Mo_Ir in IrAl(110) (Al/Ir-terminated, site depth 4.4 Å)
functional: BEEF-vdW on rescaled rev-vdW-DF2 geometries
remark: the same calculation in rev-vdW-DF2 missed its lab check on pure metals
formation energy of substitutional Mo on the Ir site (referenced to the elemental solids): 2.10 eV

Mo(110) with one top-layer Mo atom replaced by Rh
functional: r2SCAN+rVV10 on rescaled rev-vdW-DF2 geometries
remark: the same calculation in rev-vdW-DF2 missed its lab check on pure metals
formation energy of substitutional Rh on the Mo site (referenced to the elemental solids): -0.40 eV
energy of segregation from the corresponding site 4.4 Å deep to this site (negative if favorable): -1.00 eV

W on Ta's site in amorphous Ru37Ta37N26, mean over sites
functional: RPBE on r2SCAN geometries
remark: not checked against measurements; a learned potential made the glass; only 2 sites gave a value
substitutional formation energy referenced to bulk W and bulk Ta: 1.27 eV

single Ni-for-Ir substitution 3.5 Å under the terminating Si plane of IrSi(011), axes b < a < c
functional: BEEF-vdW on rescaled rev-vdW-DF2 geometries
remark: the same calculation in rev-vdW-DF2 missed its lab check on pure metals
formation energy of substitutional Ni with respect to elemental solid Ir and ferromagnetic bulk Ni: 0.09 eV

Ta(110) with one top-layer Ta atom replaced by Zn
functional: BEEF-vdW on rescaled rev-vdW-DF2 geometries
remark: the same calculation in rev-vdW-DF2 missed its lab check on pure metals
formation energy of substitutional Zn on the Ta site (referenced to the elemental solids): -0.33 eV
energy of segregation from the corresponding site 4.6 Å deep to this site (negative if favorable): -0.78 eV

Ir_Cu substitutional defect in amorphous Cu₅₀Zr₅₀, mean over sites
functional: RPBE on r2SCAN geometries
remark: not checked against measurements; a learned potential made the glass
substitutional formation energy referenced to bulk Ir and bulk Cu: -1.48 eV

Ni in place of one Ta atom 0.8 Å below the Si-terminated TaSi2(10-12) surface
functional: rev-vdW-DF2
remark: this method missed its lab check on pure metals
formation energy of substitutional Ni with respect to elemental solid Ta and ferromagnetic bulk Ni: 0.77 eV
energy of segregation from the corresponding site 4.2 Å deep to this site (negative if favorable): -1.57 eV

B in place of one Si atom 0.3 Å below the Si-terminated C49-TiSi2(021) surface, axes a < c < b, B relaxes off the site
functional: r2SCAN+rVV10 on rescaled rev-vdW-DF2 geometries
remark: the same calculation in rev-vdW-DF2 missed its lab check on pure metals; the real surface would probably be partly covered by its own adatoms
ΔE for host + BH₃(g) → host with B in place of one Si + 3/2 H₂(g) + Si(s): 0.21 eV
energy of segregation from the corresponding site 5.1 Å deep to this site (negative if favorable): -0.14 eV

Br in place of one N atom 4.3 Å below the TiN(100) surface
functional: BEEF-vdW on rescaled rev-vdW-DF2 geometries
remark: the same calculation in rev-vdW-DF2 missed its lab check on pure metals
substitution energy (Br taken from gaseous HBr minus ½ H2, N returned to gaseous NH3 minus 3/2 H2): 6.36 eV

Si_Pt in PtSi(011) (Si termination, depth 1.0 Å), axes b < a < c, Si relaxes off the site
functional: RPBE on rescaled rev-vdW-DF2 geometries
remark: the same calculation in rev-vdW-DF2 missed its lab check on pure metals
formation energy of substitutional Si on the Pt site (referenced to the elemental solids): 2.22 eV
energy of segregation from the corresponding site 4.0 Å deep to this site (negative if favorable): -0.50 eV

N in place of one Ru atom 0.3 Å below the Ru(10-11) surface, N relaxes off the site
functional: rev-vdW-DF2
remark: this method missed its lab check on pure metals
ΔE for host + NH₃(g) → host with N in place of one Ru + 3/2 H₂(g) + Ru(s): 1.17 eV
energy of segregation from the corresponding site 4.4 Å deep to this site (negative if favorable): -2.90 eV

B in place of one Si atom in the top plane of the Si-terminated MnP-type RhSi(011) surface, axes b < a < c
functional: BEEF-vdW on rescaled rev-vdW-DF2 geometries
remark: the same calculation in rev-vdW-DF2 missed its lab check on pure metals
ΔE for host + BH₃(g) → host with B in place of one Si + 3/2 H₂(g) + Si(s): 0.38 eV
energy of segregation from the corresponding site 4.2 Å deep to this site (negative if favorable): -0.61 eV

one gallium atom replacing a host atom 2.0 Å beneath the (111) face of ferromagnetic nickel
functional: BEEF-vdW on rescaled rev-vdW-DF2 geometries
remark: the same calculation in rev-vdW-DF2 missed its lab check on pure metals
ΔE for host + GaH₃(g) → host with Ga replacing one Ni + 3/2 H₂(g) + Ni(s, ferromagnetic): -2.34 eV
energy of segregation from the corresponding site 4.0 Å deep to this site (negative if favorable): -0.05 eV

Ru_Si in ZrSi₂(021) (Si-terminated, top-plane site), axes c < a < b
functional: RPBE on rescaled rev-vdW-DF2 geometries
remark: the same calculation in rev-vdW-DF2 missed its lab check on pure metals
formation energy of substitutional Ru on the Si site (referenced to the elemental solids): 1.42 eV
energy of segregation from the corresponding site 5.6 Å deep to this site (negative if favorable): -0.09 eV

P substituting for one Si atom at a depth of 4.5 Å in Mo/Si-terminated tetragonal MoSi₂(110)
functional: rev-vdW-DF2
remark: this method missed its lab check on pure metals
ΔE for host + PH₃(g) → host with P in place of one Si + 3/2 H₂(g) + Si(s): -0.22 eV

substitutional B at a site 3.6 Å below the Cu(100) surface
functional: BEEF-vdW on rescaled rev-vdW-DF2 geometries
remark: the same calculation in rev-vdW-DF2 missed its lab check on pure metals
ΔE for host + BH₃(g) → host with B in place of one Cu + 3/2 H₂(g) + Cu(s): 1.03 eV
energy of segregation from the corresponding site 5.4 Å deep to this site (negative if favorable): -0.01 eV